First-principles data

According to PET-MAD-S 1.6 (machine-learned potential), Ga₂Al₃As₄Sb [Imm2] has a bulk modulus of 64 GPa. At the PBEsol+DMFT level, a (100) slab of zirconium cobalt germanide ZrCoGe [Pnma] (13.0 Å thin film) shows a largest lasting moment of a d shell in the paramagnet of 0.201 μB, a largest instantaneous moment of a d shell of 1.444 μB and a mass enhancement of the quasiparticles of 1.219. At the DFT (r2SCAN) level, a (010) slab of zirconium iridium phosphide Zr₂IrP [P2₁/m] (7.6 Å thin film) shows a work function of 3.7 eV. According to HSEsol, a neutral Sn-on-Te antisite (site 4 of 4) in zirconium tin telluride Zr₃SnTe₈ [P6₃mc] (24-atom supercell) has a density of states within about 0.4 eV of the Fermi level of 0.288 states/eV per atom. According to DFT (PBEsol), the gadolinium tin oxide GdSnO [P4/nmm] has a spin polarisation near the Fermi level of -7.08 % and a largest spin moment on one atom of 6.828 μB. According to r²SCAN+rVV10, a C-on-O substitution (6-fold site) in barium zirconate [I4/mcm] (1/24 substitution) has a net spin moment of the cell of 2 μB and a largest spin moment on one atom of 1.161 μB. According to DFT (r2SCAN), a neutral vacant As site (site 3 of 3) in Al₄PAs₃ [Pmn2₁] (32-atom cell, μ_i = μ_i(pure element)) has a formation energy of 4.5 eV. At the WC level, a neutral vacant Se site (next to 1 Cd, 1 Mg and 2 Zn) in magnesium cadmium zinc selenide MgCdZnSe₃ [Cm] (36-atom cell, μ_i = μ_i(pure element)) (remark: doubtful: it includes the strain energy of another functional's geometry) shows a formation energy of 3.3 eV. According to DFT (r2SCAN), a Ni-on-Co substitution in intermetallic CoAuSn₂ [P3̄m1] (1/9 substitution) has a substitution energy of -0.7 eV. According to hybrid DFT (HSE06), a neutral vacant Pd site (next to 4 In and 8 Pd) in intermetallic Pd₅AuIn₂ [I4/mmm] (32-atom cell, μ_i = μ_i(pure element)) (remark: doubtful: it includes the strain energy of another functional's geometry) has a formation energy of 1.5 eV. According to PBEsol+DMFT, a (101̄1)-cut slab of iron monostannide (thickness ~8 Å, Pb replacing the outermost Sn atoms) has a largest lasting moment of a d shell in the paramagnet of 2.075 μB and a largest instantaneous moment of a d shell of 2.456 μB. At the DFT (r2SCAN) level, Sr4Mg2BiP3 [Cm] shows a hole mass (harmonic mean over directions) of 0.401 m_e, a shear modulus (Hill average) of 27.22 GPa, a Young's modulus (Hill average) of 67.48 GPa, an energy of mixing from Sr2MgBi2 and Sr2MgP2 in the Cmc21 structure of 22.21 meV/atom, a Poisson's ratio (Hill average) of 0.240 and a longitudinal speed of sound in a polycrystal of 4.461 km/s.